We ran DFT-r2SCAN on intermetallic Ba2SrMg (space group P4mm, #99) and found that its ΔEf is -0.01 eV atom⁻¹. When a neutral vacant Al site (Va_Al) (5-fold site) in intermetallic La2Zn5Al3 (space group P-4m2, #115) (cell size N_atoms = 30) is calculated with r2SCAN+SOC, the density of states within about 0.4 eV of the Fermi energy is 0.479 states/eV per atom. When the (001) surface plane of intermetallic BaPtAl2 (space group Cmcm, #63) (t_film = 3.7 Å) is calculated with rev-vdW-DF2 (remark: doubtful: it includes the strain energy of another functional's geometry), the γ_surf is 1.10 J/m^2. We ran DFT-PBEsol on intermetallic Ti3AuAl2 (space group Cmmm, #65) and found that its Debye temperature derived from elastic moduli is 388.8 K.